First-principles data

bare Mo(110), Ta atom (in Cl3Ta; bonded to 3 Cl, and to 4 Mo of the surface) of reacted TaCl5 (split into Cl3Ta (on Mo) and 2 × Cl (on Mo)), coverage 0.89 per nm² | RPBE ΔSCF on r²SCAN+rVV10 geometries (remark: not checked against measurements; other products may be lower; less sure for a transition metal in a compound) | Ta 4f7/2 chemical shift from tantalum bonded to 5 Cl in the free TaCl5 molecule, vacuum-referenced by adding the adsorbate-free surface's work function: -5.41 eV